Computed values

Crystal & Space group & Case & Theory & Remark & Bulk modulus B [GPa] \\
\hline
HfCr₄Ga₃ & P4/mmm & - & PET-OMat-S (machine-learned potential) & - & 112 \\
Cr₂Pd₂AgAu₃ & Fmmm & - & PBEsol & - & 163 \\
MnPd₅ & Amm2 & - & PET-OMat-S (machine-learned potential) & - & 137 \\
Cr₄C₃O & Cmmm & - & PBEsol & - & 289 \\
Ti8Fe2InGa5 & I4/mmm & - & PET-OMat-S (machine-learned potential) & doubtful: the cell is unstable against strain in DFT & 119 \\
B2 VRu & - & started as P4/mmm & PBEsol & - & 276 \\
Mn23B6 & Fm-3m & at 1.5 GPa & PBEsol & doubtful & 278 \\
Nb₂VAu₂ & I4/mmm & - & PBEsol & - & 199 \\
TiSeO & P31 & - & PET-MAD-S 1.6 (machine-learned potential) & - & 14 \\
CdSbS2Cl & C2/m & - & PBEsol & - & 38 \\
Au₆InSn & P6̄m2 & - & PET-OMAD-S (machine-learned potential) & - & 119 \\
Ca₃AsBrCl₂ & P4/mmm & - & PBEsol & - & 40 \\
MgHf₃N & Pm3̄m & - & r2SCAN & - & 148 \\
Ga₃Al₃P₄Sb₂ & P3m1 & - & r2SCAN & - & 72 \\
ZnLi₇ & Fm3̄m & - & AM05 & - & 22 \\
CaCu6Ge2 & P4/mmm & - & PET-OMAD-S (machine-learned potential) & - & 98 \\